First-principles data

r2SCAN meta-GGA predicts that a Zn atom (bonded to 5 O at 1.96 to 2.49 Å) in In-Zn-O in the amorphous phase (In:Zn at. ratio 1:2) (defect-free, quenched sample 3) (remark: such values missed their lab check; a learned potential made the glass) has a ⁶⁷Zn NQCC (C_Q) of -11.5 MHz and an electric-field-gradient (EFG) asymmetry η of 0.67.

HSE06-D3(BJ)//r2SCAN+rVV10 predicts that the etch reaction CoO(s) + 2 HCl(g) + 2 pyridine(g) → CoCl2(py)2(g) + H2O(g) (py = pyridine) of CoO (bulk) in Fm-3m (remark: only r2SCAN+rVV10 has a lab check's verdict) has an overall reaction energy per atom removed of -2.04 eV.

TASK on r2SCAN geometries predicts that GaP (F-43m) with Te replacing 3.12% of the P atoms (7.7×10²⁰ cm⁻³) (periodic array of neutral dopants, at the undoped r2SCAN lattice, no spin-orbit coupling) (remark: the same calculation in HSE06 missed its lab check; the sampled k-points may miss some valleys) has an optical effective mass for the same electron doping modelled by a uniform neutralising background instead of dopants of 0.402 m0 and a Drude plasma frequency of the pristine host with the same electron concentration and a uniform compensating background of 1.63 eV.

PBEsol at r2SCAN's lattice predicts that oxygen at a substitutional site paired with tin at a substitutional site in cubic diamond (carbon) (charge +1, Cs symmetry) has an average distance between the defect O atom and 2 neighboring C atoms of 1.453 Å.

ωB97M-V/SMD//B3LYP-D4 with no outer waters predicts that aqueous [Y(C2H3O2)(OH)(H2O)5]⁺ (distorted dodecahedral, singlet, ligand bound by 2 carboxyl O; ligand, in any protonation state: acetate) has an Y IAO atomic charge of 1.40 e, an IAO-based charge of coordinated acetate of -0.64 e, an average IAO charge per water ligand of 0.17 e, a sum of IAO atomic charges over the OH ligand of -0.58 e and a most positive IAO partial charge among the hydrogen atoms of 0.432 e.

ωB97M-V//ωB97X-D3(BJ) gives the gas-phase dissociative ionization e⁻ + PdCpH → PdH⁺ + Cp + 2 e⁻ (remark: not checked against measurements) a thermodynamic energy threshold E_thr at 0 K of 10.45 eV.

HSE06 hybrid DFT predicts that Ca on W's site in free-standing monolayer 2H-WS2 (remark: a lower bound, as the guest's own compounds aren't counted; not checked against measurements) has a neutral defect formation energy (W-rich, Ca from fcc Ca) of 3.36 eV and a neutral defect formation energy (S-rich, Ca from fcc Ca) of 0.62 eV.

HSE06-D3(BJ)//r2SCAN+rVV10 gives the reaction GaBr2* + F* → Ga vacancy + GaFBr2(g) at a top Ga atom (originally bonded to 5 F) on GaF3(01-12) (5-fold-coordinated site) (2.01 nm² cell) (remark: not checked against measurements; a state may be metastable) an energy change on desorption of the etch product of 3.20 eV.

PBEsol on HSE06 geometries gives Si on Hf's site next to Si on Hf's site in HfZrO4 in Pc (polar orthorhombic phase, Hf and Zr in alternate (001) planes, charge -1, spin 1/2, about C1 symmetry, nucleus: Hf with 7 O at 2.10 to 2.24 Å, 3.68 Å from the atom with the most spin) (remark: hardly checked against measurements for such a metal; this charge is never the stable one; the isotropic part lacks core polarization) an isotropic component of the ¹⁷⁷Hf hyperfine tensor of 13.3 MHz and a ¹⁷⁷Hf anisotropic hyperfine parameter b (A∥ = a + 2b) of -0.25 MHz.

B3LYP-D4/C-PCM gives the intermediate in the aqueous cleavage of the Si-Ge bond of Si(GeH3)(SiH3)(OH)-GeH3 (a cluster model of SiGe) by water (3 further explicit waters, in pure water, direct path with no adduct; at this point: with the bond broken and a new group on the center) a d(Si–Ge) for the bond to the leaving group of 4.380 Å.

r2SCAN meta-GGA predicts that a germanium substitutional on lanthanum paired with a germanium substitutional on lanthanum in hexagonal lanthanum sesquioxide (charge 0) (remark: such values missed their lab check) has a defect-induced change in the 1s binding energy of one oxygen atom 4.3 Å from the center of the defect (initial-state model, relative to the perfect crystal) of -0.40 eV, a defect-induced change in the 1s binding energy of one oxygen atom 4.4 Å from the center of the defect (initial-state model, relative to the perfect crystal) of -0.34 eV, a defect-induced change in the 1s binding energy of one oxygen atom 4.5 Å from the center of the defect (initial-state model, relative to the perfect crystal) of -0.19 eV and a defect-induced change in the 1s binding energy of one oxygen atom 4.9 Å from the center of the defect (initial-state model, relative to the perfect crystal) of -0.03 eV.

rev-vdW-DF2 predicts that an ordered monolayer of the carboxylic acid C5H10O2 (R-COOH → RCOO* + H*, R = butyl, H* on a surface anion) on bare MgO(100) (remark: not checked against measurements; a small difference, which magnifies errors) has a ΔE per added molecule (3.25 → 3.79 molecules/nm², ΔE < 0 favorable) of -1.3 eV and a ΔE per added molecule (3.79 → 4.55 molecules/nm², ΔE < 0 favorable) of -2.2 eV.